{"compound": "cubic CsGeBr3", "space_group": "Pm-3m", "system": "Ge vacancy", "method": "HSE06 hybrid DFT", "remark": "By its imaginary polar vibration the perfect crystal would distort at 0 K, and these numbers are for the undistorted form", "E(0/-) - E_VBM [eV]": 0.00, "E_CBM - E(0/-) [eV]": 0.88, "E(-/2-) - E_VBM [eV]": 0.00, "E_CBM - E(-/2-) [eV]": 0.88}